DFT results

crystal & symmetry & functional & E$_{form}$ [eV/atom] \\
\hline
Lu$_{2}$AsBi & R$\bar{3}$m & DFT-HSE06 & -1.28 \\
HfPtAu$_{2}$ & P4/mmm & DFT (LDA) & -0.43 \\
RbCd$_{4}$P$_{2}$Bi & R$\bar{3}$m & r2SCAN+rVV10 & -0.22 \\
LaBiO$_{2}$S & I4mm & DFT (LDA) & -2.29 \\
BaMgTl$_{3}$ & I$\bar{4}$m2 & mBEEF & -0.38 \\
Zr$_{2}$TiSSe$_{5}$ & Cm & BEEF-vdW & -1.29 \\
Ba3Cu2Cd2As4 & P-3m1 & DFT-HSE06 & -0.85 \\
La4Pt & P2/m & DFT-r2SCAN & -0.44 \\